According to r²SCAN, hexagonal Zr5Pb3Se (space group P63/mcm) has a volume of 22 Å³/atom.

According to r²SCAN, orthorhombic CaLaPtAg (space group Amm2) has a mean Bader charge (Ca) of 1.37 e, a mean Bader charge (La) of 1.45 e, a mean Bader charge (Pt) of -1.70 e and a mean Bader charge (Ag) of -1.12 e.

According to r²SCAN, tetragonal Ti3Co2Zn (space group P4/mmm) has an electrons per atom (filled shells, Ti 3d) of 3.0, a band centre from the Fermi level (filled shells, Ti 3d) of -1.90 eV, an electrons per atom (filled shells, Co 3d) of 7.8, a band centre from the Fermi level (filled shells, Co 3d) of -2.55 eV, an electrons per atom (filled shells, Zn 3d) of 9.9 and a band centre from the Fermi level (filled shells, Zn 3d) of -7.26 eV.

According to r2SCAN shifted to the HSE06 gap, CaLaGa3S7 (space group P21) has a refractive index at long wavelengths of 2.27, an electronic permittivity of 5.16, a refractive index at 589 nm of 2.37, a birefringence at long wavelengths of 0.071, a birefringence at 589 nm of 0.082 and a Abbe number of 18.

According to r2SCAN+rVV10, triclinic KC2O4N5·2H2O (space group P1) has a formation energy of -0.5 eV/atom.

At the r²SCAN level, tetragonal Sr2CuAgN (space group P4/mmm) shows a field gradient Vzz (Sr) of -15.2 ×10²¹ V/m², a field gradient's asymmetry (Sr) of 0.32, a quadrupole coupling size (Sr) of 112 MHz, a highest NQR line (Sr) of 18.5 MHz, a field gradient Vzz (Cu) of -8.42 ×10²¹ V/m² and a field gradient's asymmetry (Cu) of 0.00.

According to HSE, rhombohedral Ba3SrIrO6 (space group R-3c) has a calculated band gap of 1.4 eV.

According to r²SCAN, tetragonal CaTi2Rh2 (space group I4/mmm) has an interband ε2 (0.5 eV) of 44, an interband ε2 (0.75 eV) of 33, an interband ε2 (1 eV) of 24, an interband ε2 (1.25 eV) of 21, an interband ε2 (1.5 eV) of 21 and an interband ε2 (2 eV) of 15.